Compound & Method & Number of 5p electrons per barium atom in filled states & Ba 5p-band center vs. VBM (occupied states) [eV] & Number of 4d electrons per yttrium atom in filled states & Y 4d-band center vs. VBM (occupied states) [eV] & Number of 2p electrons per boron atom in filled states & B 2p-band center vs. VBM (occupied states) [eV] \\
\hline
high-temperature Ba₃YB₃O₉ & DFT-r2SCAN & 5.9 & -10.56 & 1.2 & -3.19 & 1.1 & -3.93 \\